Calculations on Zr adatom on a free-standing 1H-MoSe2 monolayer with a V_Se2 column vacancy (top and bottom Se of the same column missing) (where it lands) with r²SCAN+rVV10 yield a Bader charge on the Zr atom of 1.25 e, a local magnetic moment on the Zr atom from Hirshfeld partitioning of 0.00 Bohr magnetons, a net magnetic moment (spin) of 0 Bohr magnetons and a shortest Zr-Mo distance of 2.66 Å.
With r²SCAN on r²SCAN+rVV10 geometries, we obtain for a surface Zr atom (bonded to 6 O, and to O of the adsorbate; 1.4 Å below the adsorbate-free surface's top heavy atom; one of 2 alike) beside reacted hexafluoroacetylacetone (enol) (split into C5HF6O2 (on Zr) and H (on O)) on bare m-ZrO2(-111) surface (coverage 0.75 per nm²) (remark: other products may be lower) a ground-state Bader charge of Zr of 2.65 e, a net Bader charge of the core-ionized zirconium atom, core-hole charge included of 2.70 e and a peak-to-peak variation of the initial-state zirconium 3d5/2 shift among like atoms of 0.07 eV.
Calculations on Ag on Hf's site in HfZrO4 (Pc) (polar orthorhombic phase, Hf and Zr in alternate (001) planes, charge -3) with r2SCAN meta-GGA yield an average Bader charge of 2 Zr atoms 3.5 Å from the defect center of 2.67 e, a Bader charge on a single O atom at 3.6 Å from the defect centre of -1.33 e, a Bader charge on a single Hf atom at 3.6 Å from the defect centre of 2.64 e, an average Bader charge of 2 Zr atoms 3.6 Å from the defect center of 2.63 e and a Bader charge on a single Hf atom at 3.7 Å from the defect centre of 2.61 e.
Calculations on a Zr atom (bonded to 4 N, and to O of the surface) of intact adsorbed Zr(NMe2)4 on a-InGaZnO4 functionalized with OH at 6.9 groups/nm² (coverage 0.86 per nm²) with r²SCAN on r²SCAN+rVV10 geometries (remark: one small patch, and a learned potential made the glass; the surface is metastable, as it has a lower form; at best metastable, as a reacted form is lower) yield a ground-state Bader charge of Zr of 2.41 e, a net Bader charge of the core-ionized zirconium atom, core-hole charge included of 2.31 e and a Bader electron gain ΔN of the adsorbate in response to core ionization (overestimates the transferred charge) of 0.20.
With r²SCAN on r²SCAN+rVV10 geometries, we obtain for a Zr atom (bonded to 4 F) of gaseous zirconium tetrafluoride (ZrF4) (isolated molecule) a ground-state Bader charge of Zr of 2.73 e and a net Bader charge of the core-ionized zirconium atom, core-hole charge included of 2.93 e.
With r2SCAN meta-GGA, we obtain for a Zr atom (bonded to 5 O at 2.10 to 2.29 Å; 2.5 Å into the orthorhombic Hf0.5Zr0.5O2 from the electrode's outer plane that the polarization points towards) in a stack of orthorhombic-phase Hf0.5Zr0.5O2 with TiN(111) top and bottom electrodes (remark: one small model of the interface; the stack's own moments are left out) a ground-state Bader charge of Zr of 1.86 e and an on-site electron population difference, core-hole state minus ground state, in bands within ~1 eV of EF of 0.86.
Calculations on Zr adatom on free-standing 1H-MoS2 monolayer with a Mo monovacancy (where it lands) with r²SCAN+rVV10 yield a Bader charge on the Zr atom of 1.93 e, a local magnetic moment on the Zr atom from Hirshfeld partitioning of 0.00 Bohr magnetons, a net magnetic moment (spin) of 0 Bohr magnetons, a shortest Zr-S distance of 2.52 Å and a shortest Zr-Mo distance of 3.23 Å.
With r²SCAN on r²SCAN+rVV10 geometries, we obtain for a Zr atom (bonded to 3 N and 5 C, and to O of the surface) of intact adsorbed ZrCp(NMe2)3 on bare MgO (100) substrate (coverage 0.71 per nm²) (remark: a bond of the surface opens) a ground-state Bader charge of Zr of 2.34 e, a net Bader charge of the core-ionized zirconium atom, core-hole charge included of 2.17 e and a Bader electron gain ΔN of the adsorbate in response to core ionization (overestimates the transferred charge) of 0.22.
With r²SCAN on r²SCAN+rVV10 geometries, we obtain for a Zr atom (bonded to 4 Cl, and to O of the surface) of intact adsorbed ZrCl4 on SiO2 (amorphous, dried, strained and exposed Si, free OH: 1.4/nm²) (coverage 0.69 per nm²) (remark: one small patch, and a learned potential made the glass; the surface is metastable, as it has a lower form; at best metastable, as a reacted form is lower) a ground-state Bader charge of Zr of 2.39 e, a net Bader charge of the core-ionized zirconium atom, core-hole charge included of 2.33 e and a Bader electron gain ΔN of the adsorbate in response to core ionization (overestimates the transferred charge) of 0.11.
Calculations on Zr_Ga at the (110) APB in gallium(III) phosphide (#216) (after sliding sideways from the ideal structure, charge +1) with r²SCAN (VASP) yield a net atomic charge of Zr from Bader analysis, site nearest the fault plane of 1.6 e, a closest zirconium–phosphorus contact at the position nearest the plane of the fault of 2.500 Å, an off-site shift Δr(Zr) at the site closest to the fault of 0.89 Å, a zirconium Bader net charge away from the fault (bulk-like site) of 1.8 e, a shortest nearest-neighbour distance d(Zr–P) at a site remote from the fault of 2.505 Å and an off-center displacement of Zr far from the fault of 0.01 Å.
Calculations on zirconium on a copper site at a coherent twin boundary (CTB) on (111) in copper (#225) with r2SCAN meta-GGA yield a net atomic charge of Zr from Bader analysis, site nearest the fault plane of 1.52 e, a nearest-neighbour distance of Zr at the site closest to the fault plane of 2.62 Å, a zirconium Bader net charge away from the fault (bulk-like site) of 1.51 e, a dNN(Zr) far from the fault of 2.618 Å and a defect relaxation volume away from the fault, in the bulk-like region of 11.9 Å³.
With r2SCAN meta-GGA, we obtain for interstitially incorporated Zr in amorphous Ti42C17N41 (relaxed from the largest voids, mean over sites) (remark: a learned potential made the glass) a QTAIM charge of Zr at the saddle point of the hop with the smallest migration barrier of 2.09 e, a QTAIM atomic volume of Zr at the saddle point of the hop with the smallest migration barrier of 12.5 Å³, a local moment on the Zr atom at the top of the lowest migration barrier of 0.0 Bohr magnetons and a minimum Zr–neighbour separation at the saddle point of the most facile hop of 2.08 Å.